Calculated properties

monoclinic In₂SSe₅Y₂ (Cm, No. 8), -4.5% uniaxial strain along [001] | PET-OMat-S+D3(BJ) (machine-learned potential) (remark: without LO-TO splitting) | highest zone-center phonon frequency 288 cm-1
cubic Ca₂NbO₆Sc (Fm3̄m, No. 225) | hybrid DFT (HSE06) | calculated band gap 4.34 eV
tetragonal CuHf₂NZr (P4/mmm, No. 123) | DFT-PBEsol | elastic constant C33 342.6 GPa | elastic constant C44 71.93 GPa | Poisson's ratio (Hill average) 0.263 | longitudinal speed of sound in a polycrystal 5.242 km/s | transverse speed of sound in a polycrystal 2.973 km/s | elastic Debye temperature 387.6 K
B19 WIr (Pmma), -0.75% biaxial strain in the (010) plane | hybrid DFT (HSE06) | density of states within about 0.2 eV of the Fermi level 0.472 states/eV per atom | mean Fermi velocity 6.575 10⁵ m/s | energy relative to the unstrained cell 4.151 meV/atom | mean in-plane stress, positive in tension -6.227 GPa
orthorhombic HgMgTe₂ (Pmn2₁, No. 31) | BLYP | lowest optical phonon at the zone centre (negative if imaginary) 19.49 cm⁻¹
cubic Al₂OSc₆ (Fm3̄m, No. 225) | MACE-MPA-0 (machine-learned potential) (remark: without LO-TO splitting) | highest zone-center phonon frequency 399 cm-1
Zn5S3SeTe (Imm2) | hybrid DFT (HSE06) (remark: without LO-TO splitting) | highest zone-center phonon frequency 316 cm-1
orthorhombic Cr₃MnW₂ (Amm2, No. 38) | r2SCAN+rVV10 | density of states within about 0.2 eV of the Fermi level 0.815 states/eV per atom